Relaxed structures from a DFT study of the gas-phase protolysis RhCl3F3 + HCl → RhCl4F2 + HF

They can include metastable forms and fragments. Learned potentials proposed many of the starting structures.

A free molecule (3 Cl, 3 F and 1 Rh atoms, quartet), relaxed in ωB97X-D3(BJ):
7
pbc="F F F"
Rh -0.113 0.042 -0.169
Cl 0.911 0.985 -1.848
Cl -0.575 -0.93 1.911
Cl 1.703 -0.088 1.238
F -0.473 1.725 0.537
F 0.355 -1.629 -0.842
F -1.808 -0.105 -0.828

A free molecule (3 Cl, 3 F and 1 Rh atoms, doublet), relaxed in ωB97X-D3(BJ):
7
pbc="F F F"
Rh 0.058 -0.147 0.095
Cl 0.961 1.689 -1.116
Cl -1.542 1.259 -0.809
Cl -1.219 -1.625 1.075
F 0.105 0.938 1.56
F 0.078 -1.055 -1.485
F 1.559 -1.059 0.68

A free molecule (4 Cl, 2 F and 1 Rh atoms, quartet), relaxed in ωB97X-D3(BJ):
7
pbc="F F F"
Rh 0 0 0
Cl 2.039 -0.829 -0.676
Cl -2.038 0.83 0.678
Cl 0.627 -1.946 1.061
Cl -0.629 1.943 -1.063
F -0.848 -0.996 -1.322
F 0.848 0.997 1.322

The reactants' complex (4 Cl, 3 F, 1 H and 1 Rh atoms, quartet), relaxed in ωB97X-D3(BJ):
9
pbc="F F F"
Rh 0.479 -0.286 -0.234
Cl 1.893 -2.069 0.295
Cl -0.563 1.503 -1.171
Cl 2.127 -0.59 -1.711
F 1.537 0.81 0.826
F -0.628 -1.485 -1.117
F -0.915 -0.294 1.322
Cl -2.387 1.925 0.593
H -1.543 0.486 1.198
